## reaction WOF4(g) + 2 NH3(g) → W(s) + N2(g) + H2O(g) + 4 HF(g)
CCSD(T) with measured sublimation enthalpies results
enthalpy of reaction at 298 K: 2.44 eV

## reaction MoO2I2(g) + 7/3 BH3(g) → Mo(s) + 1/3 BI3(g) + 2 BH2OH(g) + HI(g)
ωB97M(2) with measured sublimation enthalpies results
remark: the same calculation in ωB97M-V missed its lab check
enthalpy of reaction at 298 K: -3.29 eV